First-principles data

In at the fcc Cu Σ17(410)[001] symmetric tilt grain boundary, one segregated atom for every 0.79 nm² of boundary; r²SCAN (remark: not checked against measurements); energy change on moving the solute from a substitutional site in bulk Cu to the free-surface site where cleavage leaves it -1.23 eV